Formula & Space group & System & Theory & Result & measured \\
\hline
RhBiAs & P2_1/c & - & r2SCAN & ρ 10.20 g/cm³; energy above the convex hull of competing phases -19 meV per atom; cohesive energy (E_coh) 3.94 eV per atom; N(EF) 0.06 per eV per atom & - \\
CrTiTaO6 & P4_2nm & - & PBE & ρ 6.37 g/cm³; energy above the convex hull of competing phases 14 meV per atom; cohesive energy (E_coh) 6.69 eV per atom & - \\
TaRe3Al4 & P4mm & - & r2SCAN & ρ 11.93 g/cm³; energy above the convex hull of competing phases 39 meV per atom; cohesive energy (E_coh) 5.98 eV per atom; N(EF) 0.22 per eV per atom & - \\
BeCN2 & I-43m & - & PBE & ρ 1.18 g/cm³; energy above the convex hull of competing phases 10 meV per atom; cohesive energy (E_coh) 5.99 eV per atom & - \\
LiCrVTe3 & R-3 & - & r2SCAN+rVV10 & ρ 5.96 g/cm³; energy above the convex hull of competing phases 11 meV per atom; cohesive energy (E_coh) 3.67 eV per atom & - \\
Be2CrO4H & P-3m1 & - & r2SCAN+rVV10 & ρ 3.73 g/cm³; energy above the convex hull of competing phases 42 meV per atom; cohesive energy (E_coh) 5.62 eV per atom & - \\
BaRh3In2 & P6/mmm & spin-paired calculation & r2SCAN & ρ 8.89 g/cm³; cohesive energy (E_coh) 4.32 eV per atom; N(EF) 0.53 per eV per atom & - \\
CdTi2SnO6 & R-3 & - & r2SCAN & ρ 4.96 g/cm³; energy above the convex hull of competing phases 14 meV per atom; cohesive energy (E_coh) 5.62 eV per atom & - \\
Mg5Be3B12 & P2/m & - & PBE & ρ 2.53 g/cm³; energy above the convex hull of competing phases 47 meV per atom; cohesive energy (E_coh) 4.75 eV per atom; N(EF) 0.13 per eV per atom & - \\
CrO2 & I-42d & - & r2SCAN+rVV10 & ρ 2.93 g/cm³; cohesive energy (E_coh) 5.08 eV per atom; N(EF) 0.096 per eV per atom & CrO2 (P42/mnm): density = 4.9 g/cm³, cohesive energy = 5.16 eV per atom \\
KNaV2O6 & C2/c & - & r2SCAN+U & ρ 2.91 g/cm³; energy above the convex hull of competing phases -13 meV per atom & - \\
ZnSO4 & I-4 & - & PBE & ρ 2.80 g/cm³; energy above the convex hull of competing phases -62 meV per atom; cohesive energy (E_coh) 4.19 eV per atom & ZnSO4 (Pnma): cohesive energy = 2389 kJ/mol (standard enthalpy of atomisation at 298 K); ZnSO4 (zinkosite, Pnma): density = 3.883 g/cm³ (298 K) \\
Ta4SiTe4 & Ibam & - & r2SCAN+rVV10 & ρ 8.86 g/cm³; energy above the convex hull of competing phases -75 meV per atom; cohesive energy (E_coh) 5.93 eV per atom; N(EF) 0.09 per eV per atom & - \\
Mn3AuN & Pm-3m & - & r2SCAN & ρ 9.63 g/cm³; cohesive energy (E_coh) 4.08 eV per atom; N(EF) 0.268 per eV per atom & - \\
ramsdellite TiO2 & Pnma & - & r2SCAN & ρ 3.90 g/cm³; energy above the convex hull of competing phases 57 meV per atom; cohesive energy (E_coh) 6.72 eV per atom & density = 3.87 g/cm³ (TiO2-R (ramsdellite)); TiO2 (phase not stated): cohesive energy = 1916 kJ/mol (atomization enthalpy from thermochemical formation enthalpies) \\
Cs2BaPuO6 & Fm-3m & - & r2SCAN & ρ 6.26 g/cm³; energy above the convex hull of competing phases 53 meV per atom; cohesive energy (E_coh) 4.68 eV per atom & - \\